DFT results

Compound	System	Functional	Remark	Energy change on reactive adsorption of the gas-phase molecule (negative if exothermic) [eV]
atomic O adsorbed on α-cristobalite SiO2(101) with 4.9 NH2 per nm²	coverage 0.61 per nm², reacted: NOH2 (with NH2 from the surface, on Si)	ωB97M-V//r2SCAN+rVV10	not checked against measurements; the surface is metastable, as it has a lower form; other products may be lower	-3.10